compound, symmetry, system, functional, remark, result
Al(C2H5)2Cl on Al/Co-terminated CoAl(110), -, -, rev-vdW-DF2, this method missed its lab check, "adsorption energy (negative values indicate binding) -1.76 eV; formation energy (reference phases: Al(s), CH4(g), HCl(g), H2(g)) -0.03 eV"
amorphous HfO2 surface at a coverage of 6.7 OH per nm², -, "F atom (bonded to Xe; accepting an H bond from O) of intact adsorbed XeF2, coverage 0.84 per nm²", r²SCAN ΔSCF on r²SCAN+rVV10 geometries, "not checked against measurements; one small patch, and a learned potential made the glass; at best metastable, as a reacted form is lower", initial-state term of ΔEB(F 1s) relative to F attached to Xe in XeF2 gas 0.68 eV
interstitial N at the coincidence interface of RuAl(110) with Si-terminated 3C-SiC(111), -, "one solute atom per 1.64 nm², matched at 13:20 surface cells, rotated by 16.1°, SiC strained by 0.8% and -1.3%", r²SCAN, "not checked against measurements; an idealized interface, with no sites tried inside the SiC", "EFS^seg, bulk RuAl interstitial site to RuAl fracture surface (negative if bound) -1.35 eV"
bare amorphous Al2O3, -, "MoOCl4 adsorbed, 1.11 nm² cell", rev-vdW-DF2//r²SCAN+rVV10, this method missed its lab check on desorption; one patch of a glass that a learned potential made; the adsorbed molecule has a nearly broken bond, non-dissociative adsorption energy (negative if bound) -2.05 eV
hexagonal GaN, -, "P dopant on a Ga site (P_{Ga}), charge +2, no free-carrier scattering, 1e20 defects/cm³", HSE06 (partly with r²SCAN force constants) + T-matrix and Boltzmann transport, the same calculation in r2SCAN missed its lab check on dopants that give free carriers; the defect's scattering is probably a little low, lattice thermal conductivity perpendicular to the c axis at room temperature 152 W/m-K; lattice contribution to the thermal conductivity in the c direction at room temperature 143 W/m-K
monoclinic ZrO2, P2_1/c, "migration of the Cu interstitial, path: the lowest for long-range travel, charge +2", r²SCAN, a rival form or path lies close; the supercell may bias an open shell's anisotropy; not checked against measurements, energy barrier to migration with the cell volume changed hydrostatically by -1.5% 3.033 eV; energy barrier to migration with the cell volume changed hydrostatically by +1.5% 2.861 eV; activation energy for migration under -2% biaxial strain in the (001) plane 3.099 eV; activation energy for migration under +2% biaxial strain in the (001) plane 2.744 eV; migration energy at -1% strain under uniaxial stress along [100] 2.917 eV; migration energy at +1% strain under uniaxial stress along [100] 3.004 eV
gas-phase reaction TiCl3(OCH2CF3) → TiCl3 + OCH2CF3, -, -, CCSD(T)//PBE0-D3(BJ), not checked against measurements, reaction enthalpy for bond cleavage at 298 K 403.1 kJ mol⁻¹
trimethyl(pyrrolidino)silane adsorbed on amorphous SiO2 with 4.1 F per nm², -, "coverage 0.69 per nm², intact", RPBE-D3//r²SCAN+rVV10, "not checked against measurements; one small patch, and a learned potential made the glass; the surface is metastable, as it has a lower form", E_ads (negative for stable adsorption) -0.64 eV
amorphous In-Ga-Zn oxide (In:Ga:Zn = 1:3:2), -, "O atom (bonded to 2 Ga and 1 Zn; 2.91 Å from the defect) at an O vacancy holding one H (charge +1; as H on metal; the missing O was bonded to 1 In, 1 Ga and 2 Zn; nearest metals Ga at 1.8 Å, Zn at 1.9 Å, In at 2.4 Å, Zn at 2.6 Å and Ga at 3.6 Å)", HSE06 on r²SCAN geometries, such values missed their lab check; a learned potential made the glass, ¹⁷O quadrupolar coupling constant C_Q 4.90 MHz
monoclinic Ga2O3, -, "C–Ga complex (C_{O}–Ga_{i}), charge +1, on the Ga site with 4 O at 1.84 to 1.87 Å and the O site with 3 Ga at 1.84 to 1.94 Å", r²SCAN, -, Bader charge on a single O atom at 3.3 Å from the defect centre -1.30 e; Bader charge on a single Ga atom at 3.6 Å from the defect centre 1.90 e; Bader charge on a single O atom at 3.8 Å from the defect centre -1.31 e; Bader charge on a single Ga atom at 3.8 Å from the defect centre 1.94 e; Bader charge on a single Ga atom at 3.9 Å from the defect centre 1.99 e; mean Bader charge on 2 O atoms at 4.6 Å from the defect centre -1.30 e
uncovered Mo(110) surface, -, "reaction W(CO)5* → W(CO)4* + CO* (further dissociation; following W(CO)6 → W(CO)5* + CO*; the grafted W is bonded to four Mo of the surface), 1.12 nm² cell", r²SCAN+rVV10, not checked against measurements; the initial surface has a lower form, "reaction energy ΔE 0.27 eV; reaction energy to the product, at the best site found -0.14 eV"
Pb2ZrTiO6, R3m, interstitial Al, r²SCAN with HSE06 band edges, a lower state may be missing; a further charge may be stable, upper limit of the stable charge-state range 3 e; q_min (lowest stable charge state) 1 e
wet-etch step in which H3PO4 and H3O⁺ in water jointly break the Si-O bond of the SiO2 cluster model Si(OSiH3)3-OH, -, "3 further explicit waters, etchant at 1 mol/L, its parts already together, associative path", PBE0-D3(BJ)/SMD//B3LYP-D4, this method missed its lab check, "ΔG of the reactant complex vs. separated reactants (25 °C) 17.3 kJ mol⁻¹; ΔG‡(TS1) vs. separated reactants (Si–O formation + H transfer, 25 °C) 59.6 kJ mol⁻¹; relative Gibbs energy of the intermediate adduct (25 °C, separated reactants taken as zero) 58.1 kJ mol⁻¹; Gibbs free energy change from the separated reactants to the product complex at 25 °C 2.9 kJ mol⁻¹"
shorted metal-ferroelectric-metal structure of Pca2_1 Hf0.5Zr0.5O2(001) with Ti-terminated TiN(111) as top and bottom electrodes, -, "8 cation planes thick, ordered alloy, rock-salt TiN strained to fit the film, abrupt single-domain model, polarization counted from cubic fluorite, with 1 O added for each outermost cation at its top interface, at the bottom electrode", spin-polarized r²SCAN+rVV10 on geometries relaxed without spin, "the same calculation in r2SCAN+rVV10 missed its lab check; a band edge is near the Fermi level in r2SCAN+rVV10, so carriers may spill into the film; includes any change in the interface's bonding", ΔφBn on switching P from pointing toward the electrode to pointing away from it 0.36 eV
first transition state in the aqueous cleavage of the Si-N bond of Si(NHSiH3)(OH)2-NHSiH3 (a cluster model of silicon nitride) by HF with H3O⁺, -, "3 further explicit waters, etchant at 1 mol/L, its parts already together, associative path; at this point: Si-F forms", ωB97M-V/SMD//B3LYP-D4, -, WBI of the Si–N bond to the leaving group 0.84; partial charge on the central Si from IAO population analysis 1.85 e; partial charge on the leaving nitrogen from intrinsic atomic orbital analysis -1.19 e; bond order (Wiberg) of the nascent Si–F bond 0.10
an extra Mg atom in amorphous sp²-bonded BN, -, "charge +2, mean over cells' lowest sites", r²SCAN, this method missed its lab check; the glass is a bond-switching model, shortest interatomic distance from Mg 2.02 Å
gas-phase reaction B(NHtBu)3 → B(NH2)(NHtBu)2 + Me2C=CH2, -, -, ωB97M(2)//PBE0-D3(BJ), not checked against measurements, single-step enthalpy barrier at 298 K 283.9 kJ mol⁻¹
ZnTe, F-43m, W in an interstitial position (W_{i}), r²SCAN+rVV10 with HSE06 band edges, "a lower state may be missing; spin-orbit coupling matters here, and is left out; less sure for a partly filled d or f shell; a charge may not be stable", (0/2-) level relative to the valence band maximum 2.11 eV; (0/2-) level's depth below the conduction band minimum 0.21 eV
diamond cubic Si, Fd-3m, "Hf in an interstitial position (Hf_{i}), charge 0, spin 1, about C3v symmetry, nucleus: Hf with 10 Si at 2.47 to 2.82 Å, part of the defect and with the most spin", HSE, the ground state is unsure; sensitive to the k-mesh, Voronoi spin population of the atom 0.505 electrons; local s-channel spin population (PAW-sphere projection) 0.003 electrons; Np↑ − Np↓ in the atom's PAW sphere 0.003 electrons; integrated d spin density inside the atomic PAW sphere 0.375 electrons
TiNI* → TiN* + I* on the N/Ti-terminated TiN(100) surface, -, -, r²SCAN+rVV10//rev-vdW-DF2, this method puts whole depositions too far uphill, "reaction energy E_rxn, non-interacting separate adsorbates 1.12 eV"
amorphous In-Ga oxide (In:Ga = 3:1), -, "O atom (bonded to 3 In; 2.58 Å from the defect) at interstitial H (charge -1; as H on metal; nearest metals In at 1.8 Å, In at 1.9 Å, Ga at 3.1 Å, In at 3.2 Å and In at 3.4 Å)", r²SCAN, "not checked against measurements; a learned potential made the glass; usually not the lowest form at this charge; includes a lasting rearrangement of the glass; without the cell's charged background, about 0.2 eV higher per unit of positive charge; with the core hole its sign may differ", O 1s BE shift (initial state only) vs. mean O BE of the defect-free film -0.57 eV; change in the atom's initial-state O 1s binding energy on introducing the defect -0.64 eV
Ti(N(CH3)2) adsorbed on Si-terminated C49-TiSi2(021) (axes a < c < b), -, -, rev-vdW-DF2, -, shortest adsorbate-to-substrate Ti–Si bond distance 2.54 Å; shortest bond from adsorbate Ti to surface Ti 2.86 Å; intramolecular Ti–N bond length of the adsorbed species 1.90 Å; intramolecular C–N bond length of the adsorbed species 1.45 Å
SiCl3N(CH3)2 adsorbed on Si-terminated tetragonal WSi2(112), -, -, rev-vdW-DF2, this method missed its lab check, "adsorption energy (negative values indicate binding) -0.98 eV; E_f vs. CH4(g), NH3(g), SiH4(g), HCl(g) and H2(g) -2.06 eV"
amorphous Ga-Zn oxide (Ga:Zn = 1:5), -, "Ga atom (bonded to 4 O; 3.68 Å from the defect) at interstitial H (charge -1; as H on metal; nearest metals Zn at 1.7 Å, Zn at 1.8 Å, Zn at 2.6 Å, Zn at 3.3 Å and Zn at 3.3 Å)", r²SCAN, "not checked against measurements; a learned potential made the glass; usually not the lowest form at this charge; without the cell's charged background, about 0.2 eV higher per unit of positive charge; with the core hole its sign may differ", Ga 1s BE shift (initial state only) vs. mean Ga BE of the defect-free film 0.01 eV; change in the atom's initial-state Ga 1s binding energy on introducing the defect -0.01 eV
a-InGaZnO4 cooled at a rate of 3 × 10¹² K/s, -, "Zn atom (bonded to 4 O; 3.64 Å from the defect) at an O vacancy holding one H (charge -1; as H on metal; the missing O was bonded to 2 In and 1 Zn; nearest metals In at 1.8 Å, In at 1.8 Å, Zn at 2.0 Å, Ga at 3.0 Å and Ga at 3.4 Å)", r²SCAN, "such values missed their lab check; a learned potential made the glass; metals trap two of the electrons, and in HSE06 such forms are almost never as stable as charge +1", ⁶⁷Zn NMR quadrupolar coupling parameter C_Q 30.3 MHz; ηQ 0.89
an adlayer of atomic I on W(110), -, 1.14 nm² cell, rev-vdW-DF2, -, "electron work function at a surface coverage of 0.9 nm⁻² 4.71 eV; q_Bader per adsorbate (average, 0.9 nm⁻²) -0.35 e; electron work function at a surface coverage of 1.8 nm⁻² 4.46 eV; q_Bader per adsorbate (average, 1.8 nm⁻²) -0.36 e; electron work function at a surface coverage of 2.6 nm⁻² 4.30 eV; q_Bader per adsorbate (average, 2.6 nm⁻²) -0.37 e"
amorphous In-Zn oxide (In:Zn = 1:3), -, metal with a share of the trapped electrons at an O vacancy (charge 0), LAK on r²SCAN geometries, such values missed their lab check; a learned potential made the glass; some sites may ionize in a larger cell; some sites aren't minima in HSE06; some sites include a lasting rearrangement of the glass, "⁶⁷Zn nuclear quadrupole coupling constant C_Q (mean absolute value, 8 sites with Zn in that position) 18.4 MHz; smallest absolute ⁶⁷Zn quadrupole coupling constant C_Q among 8 sites occupied by Zn 11.4 MHz; ⁶⁷Zn C_Q magnitude (max of 8 Zn sites) 38.3 MHz; 1σ spread in the magnitude of C_Q(⁶⁷Zn) across 8 Zn sites 8.6 MHz"
bare Pt(111) slab, -, "reaction Ru(tmm)(CO)3 → C7H5O3Ru* + H* (by C-H scission; Ru(tmm)(CO)3 = tricarbonyl(trimethylenemethane)ruthenium) at a full inhibitor layer of ethanol (bound by EtOH → C2H5O* + ½ H2; 4.2 per nm²), 1.67 nm² cell, gas at 10 Pa", transition-state theory on r²SCAN+rVV10, not checked against measurements; the reference layer relaxed to a lower form; with estimated vibrations, base-10 logarithm of the Arrhenius A factor for reaction from the adsorbed precursor state in s⁻¹ at 250 °C 11.8; log10 of the rate constant from the adsorbed state in s⁻¹ at 250 °C -4.7
Cl_Se defect in a free-standing 1T-SnSe2 monolayer, -, -, rev-vdW-DF2, "a shallow level, mostly set by the cell's size; depends on the cell's size; such values missed their lab check", (+/0) level relative to the valence band maximum 0.39 eV; (+/0) level's depth below the conduction band minimum 0.33 eV; absolute (+1/0) transition level (vacuum level = 0) -5.79 eV
stepped Ru(10-15) with one Ru atom at a depth of 0.8 Å replaced by Cu, -, -, RPBE on rescaled rev-vdW-DF2 geometries, the same calculation in rev-vdW-DF2 missed its lab check on pure metals, substitution energy of Cu for Ru relative to bulk Cu and bulk Ru 0.16 eV; energy of segregation from the corresponding site 3.9 Å deep to this site (negative if favorable) -0.62 eV
Al2Sc, Fd-3m, N in an interstitial position (N_{i}), GGA-PBEsol, not checked against measurements, "relative formation energy of N (most stable site = 0) under extreme Al-rich conditions, at which a native defect forms at no energy cost 0.00 eV; relative formation energy of N (most stable site = 0) under extreme Sc-rich conditions, at which a native defect forms at no energy cost 0.00 eV; formation energy above that of the most favorable N site, for chemical potentials at the middle of their allowed range 0.00 eV"
elementary step SiH2F2* + * → SiHF2* + H* on CoSi2(111) with Si termination, -, -, r²SCAN+rVV10//rev-vdW-DF2, the same calculation in rev-vdW-DF2 missed its lab check; the saddle is mainly another motion than the bond's breaking, activation barrier relative to the adsorbed reactant 0.27 eV; energy of the activated complex relative to the reactant in the gas phase 0.03 eV